Simulation summary

MgLa2SiO6 in R-3 / DFT-LDA / formation energy from the elements: -3.63 eV atom⁻¹
Zr2PtNi in Amm2 / PET-OMat-S (machine-learned potential) (remark: without LO-TO splitting) / maximum zone-center phonon frequency (no LO-TO splitting): 186 cm^-1
C3H6N6O5 in P21/c, at 1.5 GPa / r2SCAN meta-GGA / calculated lowest direct band-gap energy E_dir: 2.173 eV
TiNi3 in R-3m / MEAM (force field) (remark: without LO-TO splitting) / maximum zone-center phonon frequency (no LO-TO splitting): 326 cm^-1
C6H2Br2N2O in P2_12_12_1, pressurized to 3 GPa / r²SCAN+D3(BJ)-ATM / electron effective mass: 3.24 m_e
anhydrous magnesium chloride (MgCl2), two-dimensional (2D) nanosheet, +1% in-plane biaxial strain / HSE12s / calculated energy band gap: 7.62 eV
AuFeFBr3 in P1 / r²SCAN+D3(BJ) / volume: 27.6 A^3/atom
PbMg5Se6 in C2/m / DFT (PBEsol) / bulk elastic modulus: 62 GPa
Zr3TiC2Sn2 in P3m1, +3.6% uniaxial strain along [11-20], other dimensions held / mTASK / density of states within about 0.2 eV of the Fermi energy: 0.380 states/eV per atom
FeCo10Ni in Pmm2 / HSE06 hybrid DFT (remark: doubtful: the cell isn't fully relaxed) / calculated energy band gap: 0.00 eV
zinc-blende magnesium selenide in F-43m, strained +3.38% in shear between [001] and [110] / mBEEF / electron effective mass: 0.24 m_e
AuCuZn2 in Pmmn, -2.4% biaxial strain in the (001) plane, other dimensions held / r2SCAN meta-GGA (remark: without LO-TO splitting) / maximum zone-center phonon frequency (no LO-TO splitting): 230 cm^-1
Li4NpO5 in I4/m / ωB97X / net magnetic moment μ: 0.10 μB/atom
C2H6Mg in P21/c / revM11 / calculated energy band gap: 8.89 eV
BaSrSc2F10 in C2 / DFT (PBEsol) / calculated energy band gap: 6.55 eV
NbCo2Pt in P4/mmm, in the VCo2Pt lattice / DFT (PBEsol) / longitudinal wave velocity of the polycrystalline aggregate: 6.709 km/s / transverse sound velocity vt of the polycrystalline aggregate: 3.664 km/s / ΘD (elastic): 534.1 K